Computed values

Formula  Case  Method  Remark  Result
(001) facet of monoclinic-phase HfO2, fluorinated to 7.6 bridging F per nm²  O atom (bonded to H and C; donating an H bond to O) of intact adsorbed acetylacetone (enol), θ = 0.95 nm⁻²  r2SCAN+rVV10  one of several forms of this termination; the surface is metastable, as it has a lower form  d_O-H 1.00 Å; d_O-C 1.31 Å; d(H···O) of the donated H-bond 1.64 Å; height above the topmost non-hydrogen atom of the adsorbate-free surface 1.7 Å
α-cristobalite SiO2(101) surface with 4.9 single silanol groups per nm²  surface O atom (bonded to H and Si, and to Ni of the adsorbate; 0.4 Å below the adsorbate-free surface's top heavy atom) beside the adsorbed product of the step O-H* + Ni(iPr-amd)2 → O-Ni(iPr-amd)* + HiPr-amd (iPr-amd = N,N'-diisopropylacetamidinato), θ = 0.61 nm⁻²  r2SCAN+rVV10  the product may have lower forms  d_O-H 0.97 Å; d_O-Si 1.66 Å; length of the O-Ni bond to the adsorbed species 2.11 Å